Calculated properties

crystal, system, method, remark, d(B–O) between the attacked and leaving atoms [Å], interatomic distance from the attacked B center to the Cl of the reacting molecule [Å], d(Cl_molecule–H_transferred) [Å], d(O_leaving–H_transferred) [Å]
Si₃₀B₈O₇₂ glass (a borosilicate with cation ratio B:Si = 4:15), "reaction B-O + HCl → B-Cl + H-O of one molecule with one B-O bond, reacted state of a reactive B–O bond of 1.37 Å, one chosen for a low product, attacked B bound to 3 O, leaving O bound to 2 B, angle 130° to the bond", r2SCAN+rVV10, the glass is a bond-switching model, 4.01, 1.77, 3.68, 0.97